First-principles data

binary-encounter-Bethe (BEB) theory on G0W0 levels//ωB97X-D3(BJ) run on gaseous NbF2Cl2, name: dichlorodifluoroniobium (remark: not checked against measurements) finished: total electron-impact ionization cross section at 70 eV = 13.0 Å², total electron-impact ionization cross section at 100 eV = 13.0 Å², total electron-impact ionization cross section at 200 eV = 10.7 Å², total electron-impact ionization cross section at 500 eV = 6.51 Å², total electron-impact ionization cross section at 1000 eV = 4.01 Å²
PBEsol on r2SCAN geometries run on tetragonal copper dialuminide (CuAl2) [I4/mcm, tetragonal], vacancy-mediated potassium diffusion, replacing aluminum, with an aluminum-site vacancy as its partner (remark: not checked against measurements; activation energies built on it missed their lab check) finished: activation energy for migration in the [001] direction = 2.04 eV, upper bound on the migration barrier for three-dimensional diffusion = 2.07 eV, highest saddle-point energy for solute jumps, relative to the most stable solute–vacancy pair = 1.95 eV
HSE06//r2SCAN+rVV10 run on 4H-SiC(000-1) with a full H monolayer on the surface C atoms, after 12.2 nm⁻² of the H have been replaced by I, reaction H(surface) + HI(g) → I(surface) + H2(g), cell area 0.98 nm² (remark: r2SCAN+rVV10 missed its lab check on metals; a rebuilt layer, which a real surface needn't reach; on the hexagonally stacked one of this polytype's two terraces) finished: average ΔE of reaction over the coverage range from zero to the present coverage = 2.06 eV, mean differential reaction energy over the coverage step from 9.2 per nm² to this coverage = 2.09 eV
RPBE run on N diffusion along the Σ11 (113)[1-10] symmetric tilt grain boundary in fcc Cu (remark: the same calculation in r2SCAN missed its lab check) finished: segregation energy from the Cu lattice interior, most stable bulk site as reference (negative = stable segregation) = -0.43 eV
LAK ΔSCF on r2SCAN geometries run on a-In-Ga-O (cation ratio In:Ga = 1:5), Ga atom (neighbours O at 1.83, 1.90, 2.12 and 2.24 Å; H at 1.58 Å; nearest metal Ga at 2.88 Å; 1.58 Å from the defect) at an O vacancy holding two H (charge +2; as one H on metal and a hydroxyl; the missing O was bonded to 3 Ga; nearest metals Ga at 1.9 Å, Ga at 2.2 Å, Ga at 2.3 Å, In at 3.5 Å and Ga at 3.7 Å) (remark: not checked against measurements; a learned potential made the glass; without the cell's charged background, about 0.2 eV higher per unit of positive charge) finished: core-electron binding energy shift ΔCEBE of Ga 2p from the Ga mean in the defect-free film = 0.21 eV
LAK on r2SCAN geometries run on amorphous In-Ga oxide (In:Ga = 2:1), O atom (bonded to 3 In and 1 Ga; to 3 In without the defect; 3.28 Å from the defect) at an O vacancy holding two H (charge +2; as one H on metal and a hydroxyl; the missing O was bonded to 1 In and 2 Ga; nearest metals Ga at 1.8 Å, Ga at 2.0 Å, In at 2.6 Å, In at 3.3 Å and In at 3.3 Å) (remark: such values missed their lab check; a learned potential made the glass; includes a lasting rearrangement of the glass) finished: ¹⁷O quadrupolar coupling constant C_Q = 3.00 MHz
RPBE on r2SCAN geometries run on tetragonal tantalum (Ta) [P42/mnm, tetragonal], interstitial manganese diffusion (remark: not checked against measurements) finished: solution energy at the highest saddle point, relative to bulk Mn = 2.94 eV
optB88-vdW on rev-vdW-DF2 geometries run on bare W(110), ordered monolayer of the carboxylic acid C11H5F17O2 (R-COOH → RCOO* + ½ H2, R = 1H,1H,2H,2H-perfluorodecyl), 3.54 molecules per nm², 1 per cell (remark: this kind of calculation missed its lab check; such changes were mostly too negative; noisy by about 0.05 eV; a carboxylate has bent over, and binds through its carbon too) finished: change in work function after coating (Δφ) = 0.64 eV